r²SCAN predicts that YSeS [P21/c] has a states at the Fermi level per eV per atom of its element (Y 4d) of 0.058, a states at the Fermi level per eV per atom of its element (Se 4p) of 0.10 and a states at the Fermi level per eV per atom of its element (S 3p) of 0.004. r²SCAN gives W₂Ga₂Al₇ [C2/m] a states at the Fermi level per eV per atom of its element (W 5d) of 0.59, a states at the Fermi level per eV per atom of its element (Ga 4s) of 0.024, a states at the Fermi level per eV per atom of its element (Ga 4p) of 0.22 and a states at the Fermi level per eV per atom of its element (Al 3p) of 0.13. r²SCAN gives Sc₄RhAgAu₂ [R3̄m] a states at the Fermi level per eV per atom of its element (Sc 3d) of 0.82, a states at the Fermi level per eV per atom of its element (Rh 4d) of 0.41, a states at the Fermi level per eV per atom of its element (Ag 4d) of 0.066 and a states at the Fermi level per eV per atom of its element (Au 5d) of 0.12. r²SCAN predicts that Sc₅Pt₂As [I4/mcm] has a states at the Fermi level per eV per atom of its element (Sc 3d) of 0.78, a states at the Fermi level per eV per atom of its element (Pt 5d) of 0.13, a states at the Fermi level per eV per atom of its element (As 4s) of 0.014 and a states at the Fermi level per eV per atom of its element (As 4p) of 0.085. r²SCAN gives Mn5Ga2B2 [Cmce] a states at the Fermi level per eV per atom of its element (Mn 3d) of 0.44, a states at the Fermi level per eV per atom of its element (Ga 4s) of 0.026, a states at the Fermi level per eV per atom of its element (Ga 4p) of 0.14 and a states at the Fermi level per eV per atom of its element (B 2p) of 0.090. r²SCAN predicts that Zr₄IrCu [P4/mmm] has a states at the Fermi level per eV per atom of its element (Zr 4d) of 0.53, a states at the Fermi level per eV per atom of its element (Ir 5d) of 0.71 and a states at the Fermi level per eV per atom of its element (Cu 3d) of 0.11. r²SCAN predicts that Rh₂ZnB₂ [I4/mmm] has a states at the Fermi level per eV per atom of its element (Rh 4d) of 0.42, a states at the Fermi level per eV per atom of its element (Zn 3d) of 0.004 and a states at the Fermi level per eV per atom of its element (B 2p) of 0.087. r²SCAN predicts that La₂FeC₂ [Pnma] has a states at the Fermi level per eV per atom of its element (La 5d) of 0.63, a states at the Fermi level per eV per atom of its element (La 4f) of 0.080, a states at the Fermi level per eV per atom of its element (Fe 3d) of 0.58 and a states at the Fermi level per eV per atom of its element (C 2p) of 0.15.